Computed values

formula & space group & system & method & remark & formation energy [eV per atom] & lab value \\
\hline
ZrSiO$_{4}$ & No. 109 & - & vdW-DF2 & doubtful: it includes the strain energy of another functional's geometry & -3.00 & ZrSiO4 (phase not stated): formation enthalpy -2033 kJ/mol (298 K) \\
MgGeO$_{2}$ & No. 99 & - & rev-vdW-DF2 & - & -1.82 & - \\
SrPbHf$_{2}$O$_{6}$ & No. 123 & - & SCAN & - & -3.28 & - \\
MgAlLuO$_{4}$ & No. 107 & - & LDA & - & -2.74 & - \\
In$_{2}$CuSn & No. 156 & - & PET-OMat-S (machine-learned potential) & doubtful: it relaxed to a cell whose proportions differ from the given one's by over 8% & 0.09 & - \\
ordered SnS$_{0.5}$Se$_{0.5}$ & No. 166 & - & SevenNet-l3i5 (machine-learned potential) & - & -0.42 & - \\
TlI3 & I4/mmm & - & PET-OMAD-S (machine-learned potential) & doubtful: it includes the strain energy of another functional's geometry & -0.38 & - \\
IrOS & No. 156 & - & rev-vdW-DF2 & - & -0.41 & - \\
Ti₂KCP & P4mm & - & GGA-PBEsol & - & -0.43 & - \\
Mg$_{2}$Cd$_{2}$SeTe$_{3}$ & No. 38 & - & GGA-PBEsol & doubtful: it includes the strain energy of another functional's geometry & -0.64 & - \\
filled skutterudite LaRu$_{4}$Sb$_{12}$ & - & - & PET-OMAD-S (machine-learned potential) & - & -0.35 & - \\
Ag$_{3}$In & No. 164 & - & rSCAN & doubtful: it includes the strain energy of another functional's geometry & 0.04 & - \\
In2SeS & P-6m2 & P-6m2 order with 0% unlike pairs & PBE+D3(BJ) & - & -0.53 & - \\
SnGe3Se4 & C2/m & - & LAK & doubtful: it includes the strain energy of another functional's geometry & -0.07 & - \\
Ta$_{2}$Si$_{4}$CGe$_{5}$ & No. 156 & - & revPBE & doubtful: it includes the strain energy of another functional's geometry & 0.47 & - \\
YZr$_{4}$Ni$_{5}$Sn$_{5}$ & No. 160 & - & GGA-PBE & - & -0.67 & - \\